Crystal & Symmetry & System & Theory & Remark & net magnetization [μ_B/atom] & measured \\
\hline
CuCrS₂ & R3m, no. 160 & (0001) biaxial strain, ε = +1% & LAK & - & 0.8 & - \\
Ni₂CsSe₂ & I4/mmm, no. 139 & - & LAK & - & 0.6 & - \\
Mn₂Sb₂Te₅ & P-3m1, no. 164 & shear strain of +3% between the [1-100] and [0001] directions & DFT-LDA & - & 1.1 & - \\
Ir₃Co₇ & P3m1, no. 156 & external pressure of 2.5 GPa & r2SCAN meta-GGA & - & 1.4 & - \\
half-Heusler NiMnSb & F-43m, no. 216 & - & r2SCAN+rVV10 & - & 1.4 & saturation moment per atom 1.3 μB (half-Heusler, approximate value) \\
NaVF5 & Pnma & - & PBE+U & - & 0.1 & - \\
CsBiV2O7 & Pmc21 & - & PBE+U & - & 0.0 & - \\
Fe₂Pt₃ & R-3m, no. 166 & alternating spin-up and spin-down (11-20) planes & DFT-LDA & doubtful & 0.0 & - \\